| Formula | System | Functional | Remark | Fermi level above the conduction band edge (undoped host with as many electrons in jellium) [eV] |
|---|---|---|---|---|
| SiC (polytype 4H, P63mc) with 7.6×10²⁰ cm⁻³ of P impurities at 1.56% occupancy of the C sublattice | dopants: neutral and periodic, site: hexagonal, neighbors: 4 Si, lattice: undoped r2SCAN, site symmetry: 3m, SOC: off | LAK on r²SCAN geometries | not checked against measurements; another form is close in energy, and other methods may prefer it | 0.285 |